Q: What does DFT (r2SCAN) give for CoPdGe$_4$ (R-3m)?
A: The N(E) within ~0.4 eV of E$_F$ is 0.346 states/eV per atom.